{"formula": "AgCuAl2Se4", "sg": "I-42m", "xc": "DFT (r2SCAN)", "remark": "signs depend on the cell's orientation", "piezoelectric stress coefficient (e14) [C/m²]": -0.04, "piezoelectric stress coefficient (e36) [C/m²]": -0.09}